Simulation summary

- OsFeCl8 in Immm: r²SCAN+U+rVV10 maximum on-site magnetic moment 3.87 μB, saturation magnetic polarisation J_s 0.00 T, ferromagnetic stabilization energy relative to the lowest competing magnetic order -140 meV per magnetic atom
- Ru4MnCu3O12 in Im-3: r2SCAN maximum on-site magnetic moment 4.55 μB, saturation magnetic polarisation J_s 0.58 T, magnitude of the spin polarization at the Fermi level 100 %
- AuBaF in P4/nmm: HSE06 calculated band gap 1.64 eV
- Cu3RbO4 in P4/mmm: HSE06 calculated smallest direct gap 2.92 eV